Computed values

Calculations on Ti3Pt4Bi4 (I-42m) with r²SCAN yield a formation energy of -0.60 eV per atom.